rubidium auride [Pm-3m, cubic], substitutional zinc on the gold site, 1 out of 16; RPBE (remark: doubtful); net spin magnetisation per cell: 0.171 Bohr magnetons; maximum site-projected spin moment: 0.037 Bohr magnetons
Ga3InS3Te [P3m1, trigonal]; r²SCANh+D4; calculated bandgap: 1.1 eV